| compound | symmetry | method | density of states within about 0.2 eV of the Fermi level [states/eV per atom] |
|---|---|---|---|
| rhombohedral LiAu2PbSn2 | R3m | DFT (r2SCAN) | 0.470 |